Calculated properties

1. strontium manganese phosphide SrMn<sub>4</sub>P<sub>2</sub> (Cmmm): r²SCAN average atomic basin volume of strontium from Bader analysis 18.7 Å3, average atomic basin volume of manganese from Bader analysis 13.1 Å3, average atomic basin volume of phosphorus from Bader analysis 24.9 Å3
2. Sc-Ru-Al compound ScRuAl<sub>3</sub> (Pm-3m): r²SCAN average atomic basin volume of scandium from Bader analysis 11.1 Å3, average atomic basin volume of ruthenium from Bader analysis 34.1 Å3, average atomic basin volume of aluminum from Bader analysis 11.8 Å3
3. monoclinic Bi<sub>2</sub>Te<sub>2</sub>O<sub>5</sub>(TeO<sub>3</sub>)<sub>2</sub>: r²SCAN average atomic basin volume of bismuth from Bader analysis 18.2 Å3, average atomic basin volume of tellurium from Bader analysis 17.7 Å3, average atomic basin volume of oxygen from Bader analysis 14.4 Å3
4. La-Ni-Al compound La<sub>12</sub>Ni<sub>6</sub>Al (Im-3): r²SCAN average atomic basin volume of lanthanum from Bader analysis 28.6 Å3, average atomic basin volume of nickel from Bader analysis 22.7 Å3, average atomic basin volume of aluminum from Bader analysis 42.5 Å3
5. La-In compound LaIn (P4/mmm): r²SCAN average atomic basin volume of lanthanum from Bader analysis 26.2 Å3, average atomic basin volume of indium from Bader analysis 35.1 Å3
6. BaTa<sub>2</sub>O<sub>3</sub>(PO<sub>4</sub>)<sub>2</sub> (R-3m): r²SCAN average atomic basin volume of barium from Bader analysis 25.1 Å3, average atomic basin volume of tantalum from Bader analysis 9.0 Å3, average atomic basin volume of phosphorus from Bader analysis 2.8 Å3, average atomic basin volume of oxygen from Bader analysis 16.3 Å3
7. ZnGeF<sub>6</sub> (P-31c): r²SCAN average atomic basin volume of zinc from Bader analysis 8.6 Å3, average atomic basin volume of germanium from Bader analysis 5.4 Å3, average atomic basin volume of fluorine from Bader analysis 12.9 Å3
8. Sr-Rh-Bi compound Sr<sub>2</sub>Rh<sub>4</sub>Bi<sub>3</sub> (Cmce): r²SCAN average atomic basin volume of strontium from Bader analysis 18.4 Å3, average atomic basin volume of rhodium from Bader analysis 22.1 Å3, average atomic basin volume of bismuth from Bader analysis 25.0 Å3
9. strontium phosphide Sr<sub>8</sub>P<sub>5</sub> (C2/m): r²SCAN+rVV10 average atomic basin volume of strontium from Bader analysis 27.2 Å3, average atomic basin volume of phosphorus from Bader analysis 53.9 Å3
10. Sc-Cu-Ga compound Sc<sub>4</sub>Cu<sub>2</sub>Ga<sub>5</sub> (P2/m): r²SCAN average atomic basin volume of scandium from Bader analysis 11.6 Å3, average atomic basin volume of copper from Bader analysis 18.1 Å3, average atomic basin volume of gallium from Bader analysis 21.9 Å3
11. Mg-Ni-Sn compound MgNiSn<sub>3</sub> (Cmmm): r²SCAN average atomic basin volume of magnesium from Bader analysis 9.2 Å3, average atomic basin volume of nickel from Bader analysis 18.4 Å3, average atomic basin volume of tin from Bader analysis 29.4 Å3
12. C<sub>22</sub>H<sub>36</sub>F<sub>8</sub>I<sub>2</sub>N<sub>2</sub>O<sub>2</sub> (P-1): r²SCAN+rVV10 average atomic basin volume of carbon from Bader analysis 7.6 Å3, average atomic basin volume of hydrogen from Bader analysis 6.9 Å3, average atomic basin volume of oxygen from Bader analysis 13.7 Å3, average atomic basin volume of nitrogen from Bader analysis 8.6 Å3, average atomic basin volume of iodine from Bader analysis 45.5 Å3, average atomic basin volume of fluorine from Bader analysis 15.3 Å3
13. La-Mg-Pt compound La<sub>3</sub>MgPt<sub>8</sub> (R3m): r²SCAN average atomic basin volume of lanthanum from Bader analysis 19.6 Å3, average atomic basin volume of magnesium from Bader analysis 7.3 Å3, average atomic basin volume of platinum from Bader analysis 20.8 Å3
14. silver bismuth oxide Ag<sub>25</sub>Bi<sub>3</sub>O<sub>18</sub> (P-3): r²SCAN average atomic basin volume of silver from Bader analysis 18.7 Å3, average atomic basin volume of bismuth from Bader analysis 15.8 Å3, average atomic basin volume of oxygen from Bader analysis 11.9 Å3
15. Y2MnGa6 (Fm-3m): r²SCAN average atomic basin volume of yttrium from Bader analysis 16.0 Å3, average atomic basin volume of manganese from Bader analysis 13.7 Å3, average atomic basin volume of gallium from Bader analysis 20.0 Å3
16. Mg-Ag-Ga compound Mg<sub>4</sub>Ag<sub>5</sub>Ga<sub>2</sub> (P2/m): r²SCAN average atomic basin volume of magnesium from Bader analysis 6.4 Å3, average atomic basin volume of silver from Bader analysis 25.6 Å3, average atomic basin volume of gallium from Bader analysis 23.0 Å3
17. barium gadolinium indium sulfide Ba<sub>3</sub>GdInS<sub>6</sub> (R-3c): r²SCAN+rVV10 average atomic basin volume of barium from Bader analysis 26.3 Å3, average atomic basin volume of gadolinium from Bader analysis 17.6 Å3, average atomic basin volume of indium from Bader analysis 14.5 Å3, average atomic basin volume of sulfur from Bader analysis 30.3 Å3
18. Hf-In-Sn compound Hf<sub>9</sub>InSn<sub>2</sub> (P4/mmm): r²SCAN average atomic basin volume of hafnium from Bader analysis 19.5 Å3, average atomic basin volume of indium from Bader analysis 26.3 Å3, average atomic basin volume of tin from Bader analysis 28.2 Å3
19. yttrium boride YB<sub>6</sub> (Pm-3m): r²SCAN average atomic basin volume of yttrium from Bader analysis 15.1 Å3, average atomic basin volume of boron from Bader analysis 8.9 Å3
20. rubidium actinium scandium sulfide Rb<sub>3</sub>Ac<sub>2</sub>ScS<sub>6</sub> (C2/m): r²SCAN+rVV10 average atomic basin volume of rubidium from Bader analysis 28.5 Å3, average atomic basin volume of scandium from Bader analysis 10.9 Å3, average atomic basin volume of actinium from Bader analysis 25.0 Å3, average atomic basin volume of sulfur from Bader analysis 34.9 Å3
21. CeRb$_2$CsCl$_6$ (P2$_1$/c): r²SCAN+U average atomic basin volume of cesium from Bader analysis 39.1 Å3, average atomic basin volume of rubidium from Bader analysis 29.7 Å3, average atomic basin volume of cerium from Bader analysis 20.1 Å3, average atomic basin volume of chlorine from Bader analysis 38.5 Å3
22. yttrium ruthenium silicide YRu<sub>3</sub>Si<sub>7</sub> (R-3c): r²SCAN average atomic basin volume of yttrium from Bader analysis 13.8 Å3, average atomic basin volume of ruthenium from Bader analysis 18.7 Å3, average atomic basin volume of silicon from Bader analysis 13.7 Å3
23. thallium ruthenium oxide Tl<sub>6</sub>RuO<sub>6</sub> (R-3): r²SCAN average atomic basin volume of thallium from Bader analysis 25.3 Å3, average atomic basin volume of ruthenium from Bader analysis 9.7 Å3, average atomic basin volume of oxygen from Bader analysis 12.4 Å3
24. C<sub>16</sub>H<sub>15</sub>ClN<sub>4</sub>O<sub>2</sub> (P-1): r²SCAN+rVV10 average atomic basin volume of carbon from Bader analysis 8.9 Å3, average atomic basin volume of hydrogen from Bader analysis 6.2 Å3, average atomic basin volume of oxygen from Bader analysis 18.0 Å3, average atomic basin volume of nitrogen from Bader analysis 11.9 Å3, average atomic basin volume of chlorine from Bader analysis 31.4 Å3
25. Pu-Sn compound PuSn<sub>2</sub> (I4<sub>1</sub>/amd): r²SCAN average atomic basin volume of plutonium from Bader analysis 23.1 Å3, average atomic basin volume of tin from Bader analysis 27.8 Å3
26. Sc2Cu (Pnma): r²SCAN average atomic basin volume of scandium from Bader analysis 13.5 Å3, average atomic basin volume of copper from Bader analysis 31.7 Å3
27. Mg2Pt3Ga2 (R-3m): r²SCAN average atomic basin volume of magnesium from Bader analysis 6.1 Å3, average atomic basin volume of platinum from Bader analysis 25.5 Å3, average atomic basin volume of gallium from Bader analysis 13.0 Å3
28. francium iron chloride Fr<sub>3</sub>FeCl<sub>5</sub> (I4/mcm): r²SCAN+U+rVV10 average atomic basin volume of francium from Bader analysis 42.4 Å3, average atomic basin volume of iron from Bader analysis 13.4 Å3, average atomic basin volume of chlorine from Bader analysis 35.5 Å3
29. Sn<sub>2</sub>OF<sub>2</sub> (P2<sub>1</sub>/m): r²SCAN+rVV10 average atomic basin volume of tin from Bader analysis 22.9 Å3, average atomic basin volume of oxygen from Bader analysis 13.5 Å3, average atomic basin volume of fluorine from Bader analysis 14.0 Å3
30. calcium iridium carbide Ca<sub>3</sub>Ir<sub>2</sub>C (C2/c): r²SCAN average atomic basin volume of calcium from Bader analysis 14.7 Å3, average atomic basin volume of iridium from Bader analysis 34.5 Å3, average atomic basin volume of carbon from Bader analysis 14.9 Å3
31. Ba-Cu-Sn compound Ba<sub>3</sub>Cu<sub>2</sub>Sn<sub>4</sub> (C2/m): r²SCAN average atomic basin volume of barium from Bader analysis 30.2 Å3, average atomic basin volume of copper from Bader analysis 23.7 Å3, average atomic basin volume of tin from Bader analysis 37.5 Å3
32. copper titanium sulfide Cu<sub>4</sub>TiS<sub>4</sub> (I-42m): r²SCAN average atomic basin volume of copper from Bader analysis 13.6 Å3, average atomic basin volume of titanium from Bader analysis 9.3 Å3, average atomic basin volume of sulfur from Bader analysis 22.8 Å3